First-principles data

When Sn2RhMgSr (P4/nmm) is calculated with r2SCAN, the nearest neighbours (Rh–Sn) is 2.62 Å, the nearest neighbours (Mg–Sn) is 2.96 Å and the nearest neighbours (Sr–Sn) is 3.52 Å.
We ran r2SCAN on CaSc2Pd3 (P4/mmm) and found that its bulk modulus is 88 GPa.
When GaSc4C2As (P-6m2) is calculated with r2SCAN, the nearest neighbours (Sc–C) is 2.28 Å, the nearest neighbours (Sc–As) is 2.85 Å and the nearest neighbours (Sc–Ga) is 3.07 Å.
We ran r2SCAN shifted to the HSE06 gap on Cd3PtO2(BO3)2 (C2/m) and found that its refractive index at 589 nm (at 29° from a) is 2.04, its refractive index at 589 nm (at 29° from c) is 2.13 and its refractive index at 589 nm (along b) is 2.15.
We ran r2SCAN+rVV10 on YPSe3S (P-1) and found that its quadrupole coupling size (S) is 30.4 MHz and its highest NQR line (S) is 15.2 MHz.
We ran r2SCAN+rVV10 on PbTlPS4 (Pnma) and found that its distance to the next valence band is 0.00 eV.
We ran r2SCAN+rVV10 on Ca4Bi2N (I4/mmm) and found that its mean Bader basin volume (Ca) is 14.6 Å³, its mean Bader basin volume (Bi) is 54.3 Å³ and its mean Bader basin volume (N) is 19.2 Å³.
We ran r2SCAN+U on RuFeBaO6 (P312) and found that its mean Bader charge (Ba) is 1.72 e, its mean Bader charge (Fe) is 1.93 e, its mean Bader charge (Ru) is 2.34 e and its mean Bader charge (O) is -1.00 e.
We ran r2SCAN+rVV10 on CdZnTeSe (I212121) and found that its gap slope with pressure is 48.9 meV/GPa, its calculated gap slope with log volume is -2.60 eV, its calculated least direct gap slope with log volume is -2.60 eV and its hydrostatic bulk modulus is 53.1 GPa.
We ran r2SCAN on CuYCaSi3 (Fmmm) and found that its elastic constant (C11) is 218 GPa, its elastic constant (C12) is 36.4 GPa, its elastic constant (C13) is 59.7 GPa, its elastic constant (C22) is 130 GPa, its elastic constant (C23) is 35.7 GPa and its elastic constant (C33) is 216 GPa.
We ran r2SCAN+rVV10 on Ba3LaS4 (Cmmm) and found that its interband ε2 (3 eV) is 0.08 and its interband ε2 (5 eV) is 4.3.
When Ga2RhHf2 (C2/m) is calculated with r2SCAN, the unscreened plasma energy of free electrons is 3.26 eV, the least unscreened plasma energy over polarisations is 2.48 eV, the lowest plasmon is 16.68 eV, the plasmonic quality −ε1/ε2 at 633 nm is 0.21, the sunlight absorbed by an opaque piece is 42 % and the daylight through a 10 nm film is 28 %.
We ran r2SCAN+rVV10 on GdCl3·6H2O (P2/c) and found that its net moment is 0.3 μB per atom.
We ran r2SCAN+rVV10 on CsTlTiSe3 (C2/m) and found that its mean Bader charge (Cs) is 0.81 e, its mean Bader charge (Tl) is 0.55 e, its mean Bader charge (Ti) is 1.66 e and its mean Bader charge (Se) is -1.01 e.
When CrMn2Pt (P4/mmm) is calculated with r2SCAN, the net moment is 1.0 μB per atom.
We ran r2SCAN on Ca2SiO4 (P21/c) and found that its electron density of states mass is 0.49 m_e, its effective density of conduction states at 300 K is 8.7e+18 per cm³, its distance to the next conduction band is 1.02 eV, its hole mass is 13 m_e, its hole density of states mass is 20 m_e and its effective density of valence states at 300 K is 2.3e+21 per cm³.
When NaLi2MnO4 (Pmn21) is calculated with r2SCAN+U, the site moments (Mn) is 1.58 μB.
When NiBaAs (Pnma) is calculated with r2SCAN+rVV10, the reflectance (450 nm) is 32 %, the reflectance (550 nm) is 35 %, the reflectance (633 nm) is 40 % and the reflectance (650 nm) is 41 %.
We ran r2SCAN on Nb5Sr2O9 (P4/mmm) and found that its interband ε2 (0.5 eV) is 1.6, its interband ε2 (0.75 eV) is 8.3, its interband ε2 (1 eV) is 13, its interband ε2 (1.25 eV) is 12, its interband ε2 (1.5 eV) is 12 and its interband ε2 (2 eV) is 7.5.
We ran r2SCAN on AuPdCa2 (P4/mmm) and found that its colour CIELAB (L*) is 82, its colour CIELAB (a*) is 2, its colour CIELAB (b*) is 11 and its colour CIELAB (C*) is 11.
When Ni9EuGe4 (I4/mcm) is calculated with r2SCAN, the states at the Fermi level per eV per atom of its element (Eu 5d) is 0.49, the states at the Fermi level per eV per atom of its element (Eu 4f) is 0.91, the states at the Fermi level per eV per atom of its element (Ni 3d) is 0.83, the states at the Fermi level per eV per atom of its element (Ge 4s) is 0.059 and the states at the Fermi level per eV per atom of its element (Ge 4p) is 0.42.
When Ho2RhSi3 (P63/mmc) is calculated with r2SCAN, the nearest neighbours (Rh–Si) is 2.35 Å, the nearest neighbours (Si–Si) is 2.35 Å, the nearest neighbours (Ho–Rh) is 2.99 Å and the nearest neighbours (Ho–Si) is 3.01 Å.
When GaAuTe2 (Pna21) is calculated with r2SCAN+rVV10, the electrons per atom (filled shells, Au 5d) is 9.7, the band centre from the Fermi level (filled shells, Au 5d) is -4.09 eV, the electrons per atom (filled shells, Ga 4s) is 1.2, the band centre from the Fermi level (filled shells, Ga 4s) is -7.59 eV, the electrons per atom (filled shells, Ga 4p) is 1.9 and the electrons per atom (filled shells, Te 5s) is 1.7.
We ran r2SCAN+rVV10 on Cs2Li2NbTe4 (C222) and found that its magnetisation is 0.036 T and its spin polarisation at Fermi level is 100 %.